Computed values

r2SCAN predicts that B20 nickel monosilicide(001) (4.5-Å-thick slab) has a density of states within about 0.2 eV of the Fermi level of 0.396 states/eV per atom.

PBEsol predicts that the (11-20) surface of HfTaSi2 (R-3m) (3.7 Å film) has a density of states within about 0.2 eV of the Fermi level of 0.529 states/eV per atom.

PBE predicts that InAuNiSn (P3m1) has a density of states within about 0.2 eV of the Fermi level of 0.537 states/eV per atom and a mean Fermi velocity of 7.268 10⁵ m/s.

PBEsol predicts that LuY(10-10) (R-3m) (7.0-Å-thick slab) has a density of states within about 0.2 eV of the Fermi level of 1.983 states/eV per atom.

In the lab, Fe0.5Ni0.5 (alloy, Fm-3m) shows an ordered moment of 2.54 μB (single crystal, for Fe, 300 K, disordered, neutron scattering). r2SCAN gives L10 NiFe (P4/mmm) a density of states within about 0.2 eV of the Fermi level of 0.552 states/eV per atom, a mean Fermi velocity of 5.617 10⁵ m/s, a spin polarisation near the Fermi level of -53.77 % and a largest spin moment on one atom of 2.896 μB.

PBE gives ullmannite-type PdSbSe(001) (9.5-Å-thick slab) a density of states within about 0.2 eV of the Fermi level of 0.417 states/eV per atom.

PBE gives InP (indium(III) phosphide) (P63/mmc) a density of states within about 0.2 eV of the Fermi level of 0.370 states/eV per atom and a mean Fermi velocity of 6.469 10⁵ m/s.

rev-vdW-DF2 predicts that a (100)-oriented surface of SrSi (strontium monosilicide) (Cmcm) (7.1-Å-thick slab) has a density of states within about 0.2 eV of the Fermi level of 0.733 states/eV per atom.